Simulation summary

Crystal; Symmetry; System; Method; Remark; Result
TaSe2S; P21/m, no. 11; (10-3) facet; DFT (r2SCAN); perhaps lowered by a distortion; surface energy 0.0 J/m^2
Au2Pt6YNaB2; P6/mmm, no. 191; (0001) facet; DFT (r2SCAN); -; surface energy 1.2 J/m^2
TiCu4Te4; P-43m, no. 215; -; r2SCANh; -; magnetic moment 0.0 μB/atom
Ga2Ta; Cmcm, no. 63; (010) facet; DFT (r2SCAN); -; surface energy 1.6 J/m^2
Ru4CdPb3O14; R-3m, no. 166; -; r2SCAN+U; -; formation enthalpy -1.1 eV per atom
calcium metaborate; Pbcn, no. 60; (001) facet; DFT (r2SCAN); -; surface energy 0.4 J/m^2
Ti5CN4; R-3m, no. 166; (10-110) facet; DFT (r2SCAN); on (1 0 −1 10), N next to Ti, H to N; r²SCAN co-adsorption energy of adjacent NH3 fragments 0.16 eV
ZnMgO2; I41/amd, no. 141; -; DFT (r2SCAN); or more; effective hole mass m_h* along the direction of largest mass 50 mₑ